{"compound": "Si", "space_group": "Fd3̄m, No. 227", "system": "substitutional Al on the Si site at the 90° Shockley partial dislocation, Burgers vector 1/6⟨112⟩, line along ⟨110⟩, glide plane (111), core structure: glide set, with the double-period reconstruction, one defect per 15.4 Å of line", "method": "dielectric-dependent r2SCAN hybrid on r2SCAN geometries", "remark": "the same calculation in r2SCAN missed its lab check", "segregation energy to the dislocation for charge state -1, sign chosen so that positive means attraction [eV]": 0.50}